Computed values

cubic perovskite BaNpO₃ was studied in r2SCAN+U, where its shortest Np–O bond length equals 2.22 Å and its shortest Ba–O bond length equals 3.14 Å. Ba₂CaS₃ (space group Immm) was studied in DFT-HSE06, where its computed smallest direct band-gap energy E_g,dir equals 3.21 eV and its computed band gap with SOC equals 3.07 eV. Within DFT-r2SCAN, CsSb(PO₄)₂ (space group P3̄) is found to have an electron effective mass in the ab plane of 0.98 mₑ and a m_e* along c of 2.1 mₑ. Within DFT-r2SCAN, Zr₄Au₃In (space group P4/mmm) is found to have a magnetization M of 0.00 μB/atom. ThB₂O₅ (space group C2/c) was studied in DFT-r2SCAN, where its n-type DOS effective mass equals 9.3 mₑ, its conduction band effective density of states N_c at 300 K equals 7.1e+20 cm⁻³, its energy difference between the first and second conduction bands equals 0.00 eV, its hole effective mass equals 1.4 mₑ, its hole DOS effective mass equals 5.2 mₑ and its valence-band effective DOS at 300 K equals 3e+20 cm⁻³. MgHf₂Zr₃ (space group P4/mmm) was studied in DFT-r2SCAN, where its absorption cross section per particle volume (C_abs/V) for a small sphere immersed in water, 400 to 700 nm equals 16 μm²/μm³ and its absorption cross section per particle volume (C_abs/V) for a small sphere immersed in water, 700 to 1350 nm equals 4.6 μm²/μm³. Yb2Cu2In (space group P4/mbm) was studied in DFT-r2SCAN, where its Cu-site V_zz equals 5.00 ×10²¹ V/m², its asymmetry parameter η of the Cu EFG tensor equals 0.00, its magnitude of C_Q(Cu) equals 26.6 MHz, its highest pure quadrupole resonance frequency of copper equals 13.3 MHz, its In-site V_zz equals 8.32 ×10²¹ V/m² and its asymmetry parameter η of the In EFG tensor equals 0.00. Ru-99 Mossbauer data on MnRu₃Si₂ (space group P4/mmm) was studied in DFT-r2SCAN, where its ⟨δ⟩ relative to Ru metal equals -0.35 mm/s.